Calculated properties

HSE06 ΔSCF on r2SCAN+rVV10 geometries run on Al2O3(0001) (α phase, clean surface), surface Al atom (bonded to 3 O, and to C of the adsorbate; 0.4 Å above the adsorbate-free surface's top heavy atom; one of 2 alike) beside intact adsorbed AlMe2(OiPr), coverage 0.73 × 10¹⁴ cm⁻² (remark: its lab check passed, but had no case like this; its calibration, in a metal, may not carry over; at best metastable, as a reacted form is lower) finished: BE(Al 2p3/2) relative to E_vac of the surface prior to adsorption (single-line experimental calibration) = 78.80 eV
r2SCAN ΔSCF on r2SCAN+rVV10 geometries run on clean RuAl(110) surface, surface Al atom (bonded to 6 Ru and 4 Al, and to Cl of the adsorbate; 0.1 Å below the adsorbate-free surface's top heavy atom) beside intact adsorbed WCl6, coverage 1.00 × 10¹⁴ cm⁻² (remark: its lab check passed, but had no case like this; its calibration, in a metal, may not carry over; at best metastable, as a reacted form is lower) finished: Al 2p3/2 binding energy (referenced to the Fermi level, calibrated to one measured line) = 72.18 eV